Q: What does PBEsol give for YGa (Cmcm)?
A: The bulk elastic modulus is 73 GPa.